Computed values

Within PBE+D3(BJ), HfSTe (P3m1, No. 156) is found to have a density of states within about 0.4 eV of the Fermi level of 0.210 states/eV per atom.
Within PBEsol, a neutral Hf vacancy in HfZrC2 (R-3m) (under +1% of biaxial strain in the (0001) plane ({111} on the underlying cubic axes), 32-atom cell) is found to have a density of states within about 0.4 eV of the Fermi level of 0.299 states/eV per atom.
Within AM05, MoRu2Al (Fm-3m, No. 225) is found to have a density of states within about 0.4 eV of the Fermi level of 0.760 states/eV per atom.
A neutral C-site vacancy (VC) (site 2 of 2) in Si5C2Ge3 (R3m, No. 160) (periodic cell with 30 atoms) was studied in rev-vdW-DF2, where its density of states within about 0.4 eV of the Fermi level equals 0.216 states/eV per atom.
Within PBEsol, a W-for-Hf substitution (WHf) (next to 2 C and 4 N) in Hf3C2N (I4/mmm, No. 139) (1-in-15 replacement) is found to have a density of states within about 0.4 eV of the Fermi level of 0.198 states/eV per atom.
W2CuAl5 (Cmmm, No. 65) (biaxially strained by +1.6% in the (110) plane) was studied in PBEsol, where its density of states within about 0.4 eV of the Fermi level equals 0.174 states/eV per atom.
Within PBEsol, a N-for-O substitution (NO) (next to 2 Ru and 1 Ti) in TiRuO4 (Cmmm, No. 65) (x_N = 25%) is found to have a density of states within about 0.4 eV of the Fermi level of 0.278 states/eV per atom.
Within r²SCAN, Sn2Pb3Ge5 (C2) is found to have a density of states within about 0.4 eV of the Fermi level of 0.098 states/eV per atom.
A Ni-for-Al substitution (NiAl) (next to 10 Al and 3 Co) in Co2Al5 (P6_3/mmc, No. 194) (1-in-20 replacement) was studied in PBEsol, where its density of states within about 0.4 eV of the Fermi level equals 0.446 states/eV per atom.
Within GFN1-xTB (tight binding), a P-for-Se substitution (PSe) in a sheet of niobium(IV) selenide (in-plane strain ε_xx = ε_yy = +0.5%, 12.5% P) is found to have a density of states within about 0.4 eV of the Fermi level of 0.842 states/eV per atom.
Within PBE, Mg4AlSb (R-3m, No. 166) (remark: doubtful) is found to have a density of states within about 0.4 eV of the Fermi level of 0.212 states/eV per atom.
A N-for-C substitution (NC) in HfMoC (P3m1, No. 156) (1-in-9 replacement) was studied in RPBE, where its density of states within about 0.4 eV of the Fermi level equals 0.553 states/eV per atom.
Within PBEsol, Fe2CoNi (P4/mmm) is found to have a density of states within about 0.4 eV of the Fermi level of 1.106 states/eV per atom, a spin polarisation near the Fermi level of -23.94 %, a shear modulus (Hill average) of 72.96 GPa, a Young's modulus (Hill average) of 191.5 GPa, an elastic constant C11 of 203.3 GPa and an elastic constant C12 of 123.3 GPa.
Within r²SCAN, thorium digermanide (Cmmm, No. 65) is found to have a density of states within about 0.4 eV of the Fermi level of 0.369 states/eV per atom.
A Ni-for-Pd substitution (NiPd) (13-fold site) in IrCoPd2As2 (Pmn2_1, No. 31) (x_Ni = 12.5%) was studied in RPBE, where its density of states within about 0.4 eV of the Fermi level equals 0.466 states/eV per atom.
La2ScTiO6 (I4/m) was studied in r²SCAN, where its density of states within about 0.4 eV of the Fermi level equals 0.291 states/eV per atom, its spin polarisation near the Fermi level equals 78.06 % and its largest spin moment on one atom equals 0.508 μB.
Within LDA, Co3FeNi2P4 (Pm, No. 6) is found to have a density of states within about 0.4 eV of the Fermi level of 0.445 states/eV per atom, a spin polarisation near the Fermi level of -17.79 % and a largest spin moment on one atom of 0.565 μB.
Within PBE, PtAg (P4/mmm, No. 123) (remark: doubtful) is found to have a density of states within about 0.4 eV of the Fermi level of 0.737 states/eV per atom.
hcp hafnium metal (P6_3/mmc, No. 194) was studied in r²SCAN, where its density of states within about 0.4 eV of the Fermi level equals 0.754 states/eV per atom.
Within PBEsol, a neutral V vacancy in a sheet of VS2 (36-atom cell) is found to have a density of states within about 0.4 eV of the Fermi level of 0.521 states/eV per atom, a spin polarisation near the Fermi level of 4.02 %, a net spin moment of the cell of 2.503 μB and a largest spin moment on one atom of 0.413 μB.
Hf2Zr3NbN6 (P3m1, No. 156) was studied in PBEsol, where its density of states within about 0.4 eV of the Fermi level equals 0.283 states/eV per atom.
SeS3 (Cmc2_1, No. 36) was studied in PBE+D3(BJ), where its density of states within about 0.4 eV of the Fermi level equals 0.445 states/eV per atom.
Within PBE, antifluorite diberyllium boride (Fm-3m, No. 225) is found to have a density of states within about 0.4 eV of the Fermi level of 0.249 states/eV per atom.
A vanadium-for-Ti substitution in TiSi2TaC4 (P3m1, No. 156) (1-in-4 replacement) was studied in RPBE (remark: doubtful: the average over energy may be far from the value at the Fermi level itself, and can even change the other way), where its density of states within about 0.4 eV of the Fermi level equals 0.269 states/eV per atom.
A neutral N-site vacancy (VN) (site 3 of 4) in Hf3Nb5N8 (Pmm2, No. 25) (periodic cell with 32 atoms) was studied in r²SCAN, where its density of states within about 0.4 eV of the Fermi level equals 0.312 states/eV per atom.
Within PBEsol, a neutral Ti antisite on the Ta site (TiTa) in TiTaRu2 (P4/mmm, No. 123) (periodic cell with 32 atoms) (remark: doubtful) is found to have a density of states within about 0.4 eV of the Fermi level of 0.667 states/eV per atom.
Within PBEsol, Ti2CuAl (P4/mmm, No. 123) is found to have a density of states within about 0.4 eV of the Fermi level of 1.007 states/eV per atom, a shear modulus (Hill average) of 56.99 GPa, a Young's modulus (Hill average) of 149.1 GPa, an elastic constant C11 of 174.3 GPa, an elastic constant C12 of 92.48 GPa and an elastic constant C13 of 115.0 GPa.
AuCuAl4 (I422, No. 97) was studied in PBEsol, where its density of states within about 0.4 eV of the Fermi level equals 0.329 states/eV per atom.
Within WC, PtCoO2 delafossite is found to have a density of states within about 0.4 eV of the Fermi level of 0.270 states/eV per atom.
Within PBE, a neutral Pb-site vacancy (VPb) in Ta6SnPb (Pm-3, No. 200) (periodic cell with 32 atoms) (remark: doubtful: the average over energy may be far from the value at the Fermi level itself, and can even change the other way) is found to have a density of states within about 0.4 eV of the Fermi level of 1.016 states/eV per atom.
Within vdW-DF, Mo3TaS6Se2 (P3m1) is found to have a density of states within about 0.4 eV of the Fermi level of 0.179 states/eV per atom.
A neutral Si antisite on the Mn site (SiMn) in B20 manganese silicide (periodic cell with 32 atoms) was studied in PBEsol, where its density of states within about 0.4 eV of the Fermi level equals 0.730 states/eV per atom, its spin polarisation near the Fermi level equals -23.01 %, its net spin moment of the cell equals 12.5 μB and its largest spin moment on one atom equals 0.916 μB.